Calculated properties

| Formula | Symmetry | System | Method | Electronic density of states near the Fermi level (within about 0.4 eV) [states/eV per atom] |
|---|---|---|---|---|
| ZnNi2Se4 | I41/amd | neutral Zn vacancy, 28-atom cell | r²SCAN+rVV10 | 0.596 |